Computed values

Calculations on defective monoclinic ZrO2 (P21/c) containing non-charge-compensated O vacancies, 1.56% of O sites (lattice-matched to the (001) plane of the polar phase at -2% biaxial strain, in its own lowest-energy orientation, Zr32O63 supercell) with r2SCAN+rVV10 (remark: not checked against measurements) yield a total energy difference with respect to the Pca2_1 ferroelectric film of -20.8 meV per formula unit.